Calculations on SrV2PdS8 (P-3) with PBEsol yield a minimum optical phonon frequency ω_min at the Γ point (imaginary modes negative) of 49.02 1/cm. Calculations on Sn2Si7C (R3m) ((0001) biaxial strain, ε∥ = +1.5%, ε⊥ = 0) with r2SCAN+SOC yield a theoretical bandgap energy of 0.00 eV. Calculations on SnPt2S4Se2 (P3m1) (-3% [1-100] uniaxial strain) with rVV10 (remark: doubtful: the gap is so narrow that the bands may be crossed or inverted) yield a theoretical bandgap energy of 0.13 eV. With HSE06, we obtain for HgSe (P3221) (-1.5% [1-100] uniaxial strain) a minimum optical phonon frequency ω_min at the Γ point (imaginary modes negative) of 28.39 1/cm. Calculations on CsYBiH (P3m1) with LDA (remark: without LO-TO splitting) yield a highest optical phonon frequency at Γ of 1254 1/cm. With PET-MAD-S 1.6 (machine-learned potential), we obtain for In2HfBr6 (C2/m) a ΔEf of -1.38 eV per atom. With PET-OMat-S (machine-learned potential), we obtain for SrCaPt2Zn (Imm2) a ΔEf of -0.83 eV per atom. With r2SCAN+D3(BJ), we obtain for Pd3TeS2Se3 (P3m1) a minimum optical phonon frequency ω_min at the Γ point (imaginary modes negative) of 33.40 1/cm. Calculations on TiNbSi2As2 (P4mm) with TPSS yield a density of states N(E) averaged over approximately EF ± 0.2 eV of 0.308 states/eV per atom. Calculations on Heusler TiRu2Al (Fm-3m) with PET-OMat-S (machine-learned potential) yield a ΔEf of -0.74 eV per atom. With PET-OMat-S+D3(BJ) (machine-learned potential), we obtain for LiZnAs (F-43m) (on the lattice of LiZnP) an isotropic shear modulus μ (Hill approximation) of 61.74 GPa, a Young's modulus E in the Hill approximation of 155.1 GPa, a second-order elastic constant C11 of 170.7 GPa, a second-order elastic constant C12 of 73.64 GPa, a second-order elastic constant C44 of 72.54 GPa and a ν (Hill average) of 0.256. Calculations on RbBrF2 (P63/mmc) with r2SCAN+D3(BJ) yield a directional harmonic mean hole mass ⟨1/mh*⟩⁻¹ of 2.750 mₑ. With PET-OMAD-S (machine-learned potential), we obtain for CsRbMg2As2 (P4mm) an isotropic shear modulus μ (Hill approximation) of 15.02 GPa, a Young's modulus E in the Hill approximation of 36.83 GPa, a second-order elastic constant C11 of 56.24 GPa, a second-order elastic constant C12 of 9.26 GPa, a second-order elastic constant C13 of 13.01 GPa and a second-order elastic constant C33 of 27.64 GPa. Calculations on ZrIr2Ga (I4/mmm) with PBEsol yield a minimum optical phonon frequency ω_min at the Γ point (imaginary modes negative) of 123.0 1/cm. Calculations on Mn3Ga2Al (Cmmm) with PBEsol yield a vL (polycrystal) of 6.009 km s⁻¹, a transverse elastic wave velocity in the polycrystal of 3.362 km s⁻¹ and a Debye characteristic temperature from elastic data of 477.1 K. Calculations on Ti2Si2O7 (C2/m) with TM yield a theoretical bandgap energy of 0.00 eV. Calculations on Lu3LiAl2 (P4/mmm) with r2SCAN yield a minimum optical phonon frequency ω_min at the Γ point (imaginary modes negative) of 62.36 1/cm. Calculations on In2CuGa3O6 (C2/m) with r2SCAN yield a ΔEf of -1.51 eV per atom. In experiments on SnS2 (P-3m1), the smallest direct gap is 2.88 eV (CdI2 type (C6), direct transition, optical absorption). Calculations on 2H-SnS2 (P-3m1) with HSE06+D3(BJ) yield a theoretical Eg^dir of 2.889 eV. With OFR2, we obtain for TaNbTe2 (P-62m) an atomic volume of 21.2 Å^3/atom. With rVV10, we obtain for MoVS4 (P2/m) a ΔEf of -0.85 eV per atom. With HSE12, we obtain for ScPdGa (P-6m2) a minimum optical phonon frequency ω_min at the Γ point (imaginary modes negative) of 106.5 1/cm. Calculations on SrAg2Au2 (I4/mmm) with PBEsol yield a bulk elastic modulus of 78 GPa. Calculations on Tl2TaSI5 (I4mm) with HSE06 yield a ΔEf of -0.73 eV per atom. With r2SCAN, we obtain for TiNb2Ru (F-43m) (under 9 GPa) an atomic volume of 15.5 Å^3/atom. With r2SCAN, we obtain for B2PSb (R3m) a bulk elastic modulus of 128 GPa. With vdW-DF3-opt1, we obtain for BaSrPb4As4 (P2/m) an atomic volume of 30.6 Å^3/atom. Calculations on SrBi2ZrO6 (R-3) with DD-RSH-CAM yield a theoretical Eg^dir of 4.829 eV. Calculations on Hf2AlSi2 (Immm) with r2SCAN yield a density of states N(E) averaged over approximately EF ± 0.2 eV of 0.387 states/eV per atom. Calculations on ZrRhSb (F-43m) with PBEsol+SOC yield an atomic volume of 20.4 Å^3/atom. Calculations on GeSi3 (I-42d) (-3% [100] uniaxial strain) with HSE06 yield an atomic volume of 20.4 Å^3/atom. Calculations on SnSiO4 (P2/c) with r2SCAN yield a ΔEf of -2.30 eV per atom.